Simulation summary

[DFT-HSE06] olivine Mn₂GeS₄, (010) slab, top layer MnGeS₂, then S, from the bulk band edges: EA = 3.69 eV
[DFT-HSE06] trigonal SrAg₂S₂ in P3̄m1, (101̄1) slab, top layer Ag, then S, from the bulk band edges: EA = 3.25 eV
[DFT-HSE06] trigonal CsCu₃S₂ in P3̄m1, (0001) slab, top layer half a layer of Cs, then S, from the bulk band edges: EA = 0.81 eV
[DFT-HSE06] α-copper(II) niobate, (011) slab, top layer O, then O, Nb, O, NbO, 2 O, O and Nb, from the bulk band edges: EA = 5.93 eV
[DFT-r2SCAN] orthorhombic HgZn₂S₃ in Fdd2, (132) slab, top layer HgZn₂S₃, then HgZn₂S₃, from the bulk band edges: EA = 4.68 eV
[DFT-r2SCAN] SrBi2Ta2O9 in I4/mmm, (101) surface, ending in half a plane of O over Sr, from the bulk band edges: EA = 2.23 eV; vs experiment: SrBi2Ta2O9 (Cmc21): electron affinity = 3.4 eV (film, XPS)
[DFT-r2SCAN] orthorhombic Sr₆Fe(CN₂)₂N₃ in P2₁2₁2, (010) slab, top layer half a layer of N, then C, N, Sr, Sr, SrN, FeN, SrN, Sr, Sr, N, C, 2 N and C, from the bulk band edges: EA = 1.62 eV
[r2SCAN+rVV10] orthorhombic copper(I) dicyanamide in Cmcm, (100) slab, top layer CuC₂N₃, then CuC₂N₃, from the bulk band edges: EA = 3.47 eV
[DFT-HSE06] orthorhombic Sm₃InS₆ in Pnnm, (110) slab, top layer InS₂ (out of In₂S₂), then S, from the bulk band edges (remark: 4f levels left out): EA = 4.89 eV
[DFT-r2SCAN] hexagonal Ca₂CuZn₂P₃ in P6₃/mmc, (0001) slab, top layer Zn, then P, from the bulk band edges: EA = 3.42 eV
[r2SCAN+rVV10] orthorhombic silicon(IV) selenide, (010) slab, top layer Se, then Si, from the bulk band edges: EA = 3.86 eV
[r2SCAN+U] monoclinic FeIn₃Ti₂O₁₀ in P2₁, (100) slab, top layer O, then O and 2 O, from the bulk band edges: EA = 4.07 eV